When gaseous NiBr (name: nickel monobromide) is calculated with B2GP-PLYP-D3(BJ)//ωB97X-D3(BJ) (remark: not checked against measurements), the vertical ionization energy is 9.57 eV.
When gaseous Nb(OEt)4 (name: tetraethoxoniobium) is calculated with ωB97M-V//ωB97X-D3(BJ) (remark: not checked against measurements), the vertical ionization energy is 6.10 eV, the adiabatic ionization energy is 4.84 eV, the adiabatic electron affinity is 0.65 eV and the anion vertical detachment energy is 1.18 eV.